Simulation summary

r2SCAN gives Sc3Ag2Zn4 (space group C2/m) a unscreened plasma energy of free electrons of 4.50 eV, a least unscreened plasma energy over polarisations of 3.65 eV, a lowest plasmon of 12.34 eV, a plasmonic quality −ε1/ε2 at 633 nm of 0.57, a sunlight absorbed by an opaque piece of 37 % and a daylight through a 10 nm film of 38 %.
r2SCAN gives magnesium nickel silicide (Mg3Ni2Si3) (space group Cmcm) a unscreened plasma energy of free electrons of 4.73 eV, a least unscreened plasma energy over polarisations of 4.04 eV, a lowest plasmon of 16.64 eV, a plasmonic quality −ε1/ε2 at 633 nm of 0.21, a sunlight absorbed by an opaque piece of 39 % and a daylight through a 10 nm film of 29 %.
r2SCAN gives InMn4GeC2 (space group P-6m2) a unscreened plasma energy of free electrons of 2.34 eV, a least unscreened plasma energy over polarisations of 1.37 eV, a lowest plasmon of 13.76 eV, a sunlight absorbed by an opaque piece of 47 %, a daylight through a 10 nm film of 19 % and a width of hyperbolic range of 0.00 eV.
r2SCAN predicts that BaPd2Si4 (space group I4/mmm) has a unscreened plasma energy of free electrons of 4.08 eV, a least unscreened plasma energy over polarisations of 3.58 eV, a lowest plasmon of 12.60 eV, a plasmonic quality −ε1/ε2 at 633 nm of 0.64, a sunlight absorbed by an opaque piece of 38 % and a daylight through a 10 nm film of 35 %.
r2SCAN predicts that hafnium tin germanide (Hf5SnGe2) (space group I4/mcm) has a unscreened plasma energy of free electrons of 2.66 eV, a least unscreened plasma energy over polarisations of 2.10 eV, a lowest plasmon of 18.00 eV, a sunlight absorbed by an opaque piece of 49 %, a daylight through a 10 nm film of 29 % and a width of hyperbolic range of 0.00 eV.
r2SCAN+rVV10 gives the La-Ac-Th-Bi compound LaAc2ThBi4 (space group P2/m) a unscreened plasma energy of free electrons of 2.98 eV, a lowest plasmon of 0.79 eV, a width of clear window above plasmon of 0.33 eV, a sunlight absorbed by an opaque piece of 62 %, a daylight through a 10 nm film of 36 % and a width of hyperbolic range of 0.00 eV.
r2SCAN gives the Ca-Mg-Pd compound CaMgPd (space group Pnma) a unscreened plasma energy of free electrons of 4.57 eV, a least unscreened plasma energy over polarisations of 4.21 eV, a lowest plasmon of 7.30 eV, a plasmonic quality −ε1/ε2 at 633 nm of 1.2, a sunlight absorbed by an opaque piece of 30 % and a daylight through a 10 nm film of 40 %.
r2SCAN gives Y2Ir4Ga3Sn (space group P-4m2) a unscreened plasma energy of free electrons of 4.24 eV, a least unscreened plasma energy over polarisations of 3.43 eV, a lowest plasmon of 14.20 eV, a plasmonic quality −ε1/ε2 at 633 nm of 0.03, a sunlight absorbed by an opaque piece of 42 % and a daylight through a 10 nm film of 24 %.
r2SCAN gives tantalum gallium germanide (Ta5GaGe2) (space group I4/mcm) a unscreened plasma energy of free electrons of 3.05 eV, a least unscreened plasma energy over polarisations of 2.75 eV, a lowest plasmon of 20.70 eV, a sunlight absorbed by an opaque piece of 46 %, a daylight through a 10 nm film of 21 % and a width of hyperbolic range of 0.00 eV.
r2SCAN gives the La-Pd-Ag-In compound La3Pd2AgIn3 (space group P-62m) a unscreened plasma energy of free electrons of 3.16 eV, a least unscreened plasma energy over polarisations of 2.15 eV, a lowest plasmon of 11.71 eV, a plasmonic quality −ε1/ε2 at 633 nm of 0.08, a sunlight absorbed by an opaque piece of 43 % and a daylight through a 10 nm film of 26 %.
r2SCAN predicts that cobalt nickel silicide (CoNiSi4) (space group R-3m) has a unscreened plasma energy of free electrons of 5.79 eV, a least unscreened plasma energy over polarisations of 5.73 eV, a lowest plasmon of 20.58 eV, a sunlight absorbed by an opaque piece of 49 %, a daylight through a 10 nm film of 42 % and a width of hyperbolic range of 0.00 eV.
r2SCAN predicts that WRuB4 (space group P-6m2) has a unscreened plasma energy of free electrons of 5.04 eV, a least unscreened plasma energy over polarisations of 3.67 eV, a lowest plasmon of 7.47 eV, an interband onset of 0.33 eV, a sunlight absorbed by an opaque piece of 50 % and a daylight through a 10 nm film of 29 %.
r2SCAN gives the Ba-Ni-Ir-In compound Ba2NiIrIn4 (space group Amm2) a unscreened plasma energy of free electrons of 3.48 eV, a least unscreened plasma energy over polarisations of 3.08 eV, a lowest plasmon of 10.72 eV, a plasmonic quality −ε1/ε2 at 633 nm of 0.32, a sunlight absorbed by an opaque piece of 43 % and a daylight through a 10 nm film of 38 %.
r2SCAN predicts that MgNiPdIn (space group F-43m) has a unscreened plasma energy of free electrons of 7.09 eV, a lowest plasmon of 13.29 eV, a plasmonic quality −ε1/ε2 at 633 nm of 0.20, a sunlight absorbed by an opaque piece of 34 %, a daylight through a 10 nm film of 35 % and a mean interband ε2 from 800 to 2500 nm of 6.6.
r2SCAN gives strontium rhodium silver antimonide (Sr2Rh3AgSb4) (space group P-4m2) a unscreened plasma energy of free electrons of 4.22 eV, a least unscreened plasma energy over polarisations of 3.16 eV, a lowest plasmon of 14.15 eV, a plasmonic quality −ε1/ε2 at 633 nm of 0.55, a sunlight absorbed by an opaque piece of 43 % and a daylight through a 10 nm film of 50 %.
r2SCAN gives titanium molybdenum arsenide (TiMoAs) (space group P-62m) a unscreened plasma energy of free electrons of 2.31 eV, a least unscreened plasma energy over polarisations of 1.81 eV, a lowest plasmon of 21.49 eV, a sunlight absorbed by an opaque piece of 43 %, a daylight through a 10 nm film of 14 % and a width of hyperbolic range of 0.00 eV.
r2SCAN gives thorium lead carbide (Th2PbC) (space group R-3m) a unscreened plasma energy of free electrons of 4.49 eV, a least unscreened plasma energy over polarisations of 2.56 eV, a lowest plasmon of 13.82 eV, a sunlight absorbed by an opaque piece of 45 %, a daylight through a 10 nm film of 27 % and a width of hyperbolic range of 0.00 eV.
r2SCAN gives Ti3ZnB4 (space group Pmmm) a unscreened plasma energy of free electrons of 2.85 eV, a least unscreened plasma energy over polarisations of 2.13 eV, a lowest plasmon of 19.89 eV, a sunlight absorbed by an opaque piece of 46 %, a daylight through a 10 nm film of 24 % and a width of hyperbolic range of 0.00 eV.
r2SCAN predicts that the Ti-Bi compound Ti3Bi (space group Pm-3n) has a unscreened plasma energy of free electrons of 2.65 eV, a lowest plasmon of 17.19 eV, a plasmonic quality −ε1/ε2 at 633 nm of 0.12, a sunlight absorbed by an opaque piece of 43 %, a daylight through a 10 nm film of 25 % and a mean interband ε2 from 800 to 2500 nm of 42.
r2SCAN gives palladium platinum germanide (PdPtGe2) (space group P2_1/m) a unscreened plasma energy of free electrons of 4.74 eV, a least unscreened plasma energy over polarisations of 4.16 eV, a lowest plasmon of 18.14 eV, a sunlight absorbed by an opaque piece of 44 %, a daylight through a 10 nm film of 21 % and a width of hyperbolic range of 0.00 eV.
r2SCAN+rVV10 gives samarium telluride (SmTe2) (space group P4/nmm) a unscreened plasma energy of free electrons of 4.91 eV, a least unscreened plasma energy over polarisations of 0.44 eV, a lowest plasmon of 15.86 eV, a sunlight absorbed by an opaque piece of 53 %, a daylight through a 10 nm film of 60 % and a width of hyperbolic range of 1.20 eV.
r2SCAN gives the Zr-Zn compound Zr4Zn (space group I4/m) a unscreened plasma energy of free electrons of 3.28 eV, a lowest plasmon of 15.58 eV, a plasmonic quality −ε1/ε2 at 633 nm of 0.13, a sunlight absorbed by an opaque piece of 36 %, a daylight through a 10 nm film of 18 % and a width of hyperbolic range of 0.00 eV.
r2SCAN predicts that Li2RhAl (space group F-43m) has a unscreened plasma energy of free electrons of 6.72 eV, a lowest plasmon of 5.56 eV, a plasmonic quality −ε1/ε2 at 633 nm of 0.77, a sunlight absorbed by an opaque piece of 28 %, a daylight through a 10 nm film of 31 % and a mean interband ε2 from 800 to 2500 nm of 27.
r2SCAN predicts that the Pd-Ag-Au compound PdAg2Au4 (space group Cmmm) has a unscreened plasma energy of free electrons of 7.46 eV, a least unscreened plasma energy over polarisations of 7.02 eV, a plasmonic quality −ε1/ε2 at 633 nm of 1.1, a sunlight absorbed by an opaque piece of 26 %, a daylight through a 10 nm film of 38 % and a width of hyperbolic range of 0.00 eV.
r2SCAN predicts that the V-W-Ir compound V5W2Ir (space group I4/mmm) has a unscreened plasma energy of free electrons of 5.10 eV, a lowest plasmon of 14.84 eV, a plasmonic quality −ε1/ε2 at 633 nm of 0.14, a sunlight absorbed by an opaque piece of 35 %, a daylight through a 10 nm film of 16 % and a width of hyperbolic range of 0.00 eV.
r2SCAN gives Ca3Pt3In (space group Cmcm) a unscreened plasma energy of free electrons of 3.66 eV, a least unscreened plasma energy over polarisations of 2.81 eV, a lowest plasmon of 11.31 eV, a plasmonic quality −ε1/ε2 at 633 nm of 0.32, a sunlight absorbed by an opaque piece of 42 % and a daylight through a 10 nm film of 44 %.
r2SCAN gives the Er-Ir-Sn compound ErIrSn (space group P-62m) a unscreened plasma energy of free electrons of 3.63 eV, a least unscreened plasma energy over polarisations of 2.94 eV, a lowest plasmon of 16.23 eV, a sunlight absorbed by an opaque piece of 50 %, a daylight through a 10 nm film of 31 % and a width of hyperbolic range of 0.00 eV.
r2SCAN predicts that Co2ZrSiB (space group I4mm) has a unscreened plasma energy of free electrons of 4.43 eV, a least unscreened plasma energy over polarisations of 3.70 eV, a lowest plasmon of 18.56 eV, a plasmonic quality −ε1/ε2 at 633 nm of 0.11, a sunlight absorbed by an opaque piece of 44 % and a daylight through a 10 nm film of 30 %.
r2SCAN predicts that palladium platinum telluride (Pd4Pt4Te) (space group I4/mmm) has a unscreened plasma energy of free electrons of 4.52 eV, a least unscreened plasma energy over polarisations of 4.20 eV, a lowest plasmon of 20.35 eV, a plasmonic quality −ε1/ε2 at 633 nm of 0.73, a sunlight absorbed by an opaque piece of 28 % and a daylight through a 10 nm film of 19 %.
r2SCAN predicts that the Sc-Mg-Cu compound ScMg5Cu6 (space group Cmmm) has a unscreened plasma energy of free electrons of 5.38 eV, a least unscreened plasma energy over polarisations of 4.69 eV, a lowest plasmon of 12.61 eV, a plasmonic quality −ε1/ε2 at 633 nm of 1.2, a sunlight absorbed by an opaque piece of 23 % and a daylight through a 10 nm film of 28 %.
r2SCAN+rVV10 predicts that barium scandium bismuth sulfide (BaSc2Bi2S) (space group P4/mmm) has a unscreened plasma energy of free electrons of 2.90 eV, a least unscreened plasma energy over polarisations of 2.38 eV, a lowest plasmon of 10.39 eV, a sunlight absorbed by an opaque piece of 56 %, a daylight through a 10 nm film of 29 % and a width of hyperbolic range of 0.00 eV.
r2SCAN gives the Ca-Mg-Au compound CaMg4Au (space group Pmma) a unscreened plasma energy of free electrons of 4.71 eV, a least unscreened plasma energy over polarisations of 3.52 eV, a lowest plasmon of 9.68 eV, a plasmonic quality −ε1/ε2 at 633 nm of 1.1, a sunlight absorbed by an opaque piece of 24 % and a daylight through a 10 nm film of 27 %.